Calculated properties

compound; space group; functional; result
Ac1 Li1 O12 P4; C2/c; r2SCAN; "avg. Bader vol. (Li) 3.1 Å3; avg. Bader vol. (Ac) 21.5 Å3; avg. Bader vol. (P) 2.8 Å3; avg. Bader vol. (O) 16.9 Å3"
manganese indium oxide (MnInO3); P6_3cm; r2SCAN+U; "avg. Bader vol. (Mn) 8.9 Å3; avg. Bader vol. (In) 11.4 Å3; avg. Bader vol. (O) 12.5 Å3"
intermetallic Rh4ZnAl3; Pmmm; r2SCAN; "avg. Bader vol. (Rh) 20.0 Å3; avg. Bader vol. (Zn) 10.4 Å3; avg. Bader vol. (Al) 5.0 Å3"
cesium mercury iodide (Cs2HgI4); P2_1/m; r2SCAN+rVV10; "avg. Bader vol. (Cs) 41.5 Å3; avg. Bader vol. (Hg) 27.5 Å3; avg. Bader vol. (I) 54.8 Å3"